When the KLiMnCl6(11-20) surface [P312] (12.5 Å slab) is calculated with DFT-PBEsol, the largest spin moment on one atom is 2.779 μB.
We ran HSEsol on infinite-layer CaFeO2 [P4/mmm] and found that its largest spin moment on one atom is 3.696 μB.
When NiCl2 [P6_3mc] is calculated with TASK, the largest spin moment on one atom is 1.595 μB. In experiments on NiCl2 (CdCl2 type, R-3m), the ordered moment is 2.11 μB (for Ni).
We ran HSEsol on Rb2NaMnO4 [P2_1/m] and found that its largest spin moment on one atom is 1.630 μB.
When neutral Va_Gd in CsGdTe4 [P4/nbm] (supercell of 24 atoms) is calculated with hybrid DFT (HSE06) (remark: doubtful), the largest spin moment on one atom is 6.891 μB.
When Cu3Au-type MnNi3 is calculated with r2SCAN+rVV10, the largest spin moment on one atom is 3.612 μB. In experiments on it, the ordered moment is 3.18 μB (powder, for Mn, ordered, W = 0.905, neutron diffraction).
When the rutile MoO2(110) surface [P4_2/mnm] (9.8 Å slab) is calculated with HISS, the largest spin moment on one atom is 1.590 μB.
When the EuCl2(010) surface [Pnma] (4.4 Å slab) is calculated with vdW-DF2, the largest spin moment on one atom is 6.654 μB.
We ran r2SCAN+D3(BJ)-ATM on P_S in Ag2Bi2O2SSe [P4mm] (on 1 of 4 sublattice sites) and found that its largest spin moment on one atom is 0.279 μB.
We ran r2SCAN+rVV10 on In2CrMnO6 [P1] and found that its largest spin moment on one atom is 3.490 μB.
We ran DFT (r2SCAN) on Rh2O3(II)-type Fe2O3 and found that its largest spin moment on one atom is 4.075 μB. Measurements on Fe2O3 (α, R-3c) find an ordered moment of 4.9 μB (for Fe).
When Al substituting for Co in LaCo2 [Fd-3m] (1 in 16) is calculated with DFT-PBEsol, the largest spin moment on one atom is 0.529 μB.
We ran DFT (r2SCAN) on the (001) surface of UPO4Cl [Cmcm] (7.0 Å film) and found that its largest spin moment on one atom is 1.630 μB.
When the (010) surface of ZnVO3 [Cmcm] (10.2 Å film) is calculated with r2SCAN+rVV10, the largest spin moment on one atom is 0.787 μB.
We ran DFT-PBEsol on W_Si in MgSiO3 ilmenite (on 1 of 8 sublattice sites) (remark: doubtful: differences from other cells or methods may come from unequal k-meshes, smearings or other settings) and found that its largest spin moment on one atom is 0.993 μB.
We ran DFT (r2SCAN) on C_O (4-fold site) in post-perovskite MgGeO3 [Cmcm] (on 1 of 30 sublattice sites) (remark: doubtful: two programs disagree under PBEsol) and found that its largest spin moment on one atom is 1.088 μB.
We ran MS-PBEl on CaInVF6 [P312] and found that its largest spin moment on one atom is 1.909 μB.
When RbHoS2 [R-3m] is calculated with DFT (r2SCAN) (remark: not the ground state), the largest spin moment on one atom is 3.961 μB.
We ran HSEsol on ε-Co3N and found that its largest spin moment on one atom is 1.760 μB.
We ran DFT-PBEsol on Cs2TlTiCl6 [R-3] and found that its largest spin moment on one atom is 0.822 μB.
When MgFePO5 [P1] is calculated with SCAN, the largest spin moment on one atom is 4.045 μB.
When MgZnPbMnO6 [R3] is calculated with PBEsol+U, the largest spin moment on one atom is 2.814 μB and the energy of mixing from Mg2PbMnO6 and Zn2PbMnO6 in the R3 structure is 5.960 meV/atom.
When W substituting for Mg in karrooite (MgTi2O5) [Cmcm] (1 in 6) is calculated with DFT (r2SCAN) (remark: doubtful: differences from other cells or methods may come from unequal k-meshes, smearings or other settings), the largest spin moment on one atom is 0.914 μB.
We ran DD-RSH-CAM on Mo_Ta in M'-type YTaO4 (on 1 of 4 sublattice sites) (remark: doubtful: differences from other cells or methods may come from unequal k-meshes, smearings or other settings) and found that its largest spin moment on one atom is 0.592 μB.